InGa2Al3Sb6 (space group Pm) by r2SCAN meta-GGA -> formation energy -0.2 eV/atom